Calculated properties

Q: What does LAK give for ordered Pb₃P₀.₅As₁.₅ (space group R-3m, no. 166) ((0001) plane strained biaxially by +0.5%) (remark: doubtful: the k-mesh, or the interpolation on it, may be too coarse)?
A: The density of states at the Fermi energy is 0.090 states/eV per atom.

Task: estimate the LDA result for MoP (space group P63/mmc) (+2% biaxial strain in the (0001) plane).
Answer: density of states at the Fermi energy 0.407 states/eV per atom, average electron speed at the Fermi level 6.115 10⁵ m/s, elastic strain energy 14.02 meV/atom and half-trace of the in-plane stress tensor (compression negative) 7.478 GPa

Task: estimate the r2SCAN result for In₄Sb₃I₃ (space group P2/m, no. 10) ((001) plane strained biaxially by -1.5%).
Answer: density of states at the Fermi energy 0.283 states/eV per atom

Q: What does PBE give for Pb₃ZnMn₂Sr₂ (space group I4mm, no. 107)?
A: The density of states at the Fermi energy is 0.805 states/eV per atom, the degree of spin polarisation around E_F is -24.26 % and the maximum spin magnetic moment on a single atom is 3.367 μB.

Task: estimate the revPBE result for B2 MnNi (space group Pm-3m, no. 221) (at p = 4 GPa).
Answer: density of states at the Fermi energy 0.785 states/eV per atom, average electron speed at the Fermi level 3.494 10⁵ m/s, degree of spin polarisation around E_F -70.44 % and maximum spin magnetic moment on a single atom 3.364 μB

Q: What does PBEsol give for Ba2HgFeS4 (space group P4/mmm)?
A: The density of states at the Fermi energy is 0.310 states/eV per atom, the degree of spin polarisation around E_F is -75.28 %, the G_VRH is 12.02 GPa, the Hill Young's modulus E_H is 32.58 GPa, the elastic constant C11 is 86.46 GPa and the elastic constant C12 is 28.57 GPa.

Task: estimate the PBE result for PtNiGe2 (space group Pmn21) (+1% uniaxial strain along [001]).
Answer: density of states at the Fermi energy 0.339 states/eV per atom, elastic strain energy 0.471 meV/atom and uniaxial stress σ (positive in tension) 1.081 GPa

Q: What does PBE give for InAg₂Au (space group P3m1, no. 156) ((11-20) plane strained biaxially by -1.2%) (remark: doubtful)?
A: The density of states at the Fermi energy is 0.267 states/eV per atom, the average electron speed at the Fermi level is 9.477 10⁵ m/s and the elastic strain energy is 0.409 meV/atom.